| Crystal | Space group | Functional | Result |
|---|---|---|---|
| Ag16Zn8CrSn7Te8S24 | Cm, #8 | r2SCAN+rVV10 | total magnetic moment per atom 0.00 Bohr magnetons per atom |
| Si3TeS2 | P3m1, #156 | vdW-DF3-opt2 | formation energy 0.04 eV/atom |
| MnTiSe4 | P2/m | r2SCAN+rVV10 | sliding energy barrier 1.99 meV/Å² |
| TiCoGe | P-62m, #189 | r²SCAN | elastic shear modulus 85 GPa; modulus of elasticity 219 GPa |